Computed values

[rev-vdW-DF2//r2SCAN+rVV10] clean (100) surface of CoO, reaction CoCl2(NH3)* + NH3(g) → CoCl2(NH3)2* at a top Co atom (originally bonded to 5 O), 1.42 nm^2 surface supercell (remark: not checked against measurements; its electronic state is in doubt): reaction energy of the ligand's uptake = -0.59 eV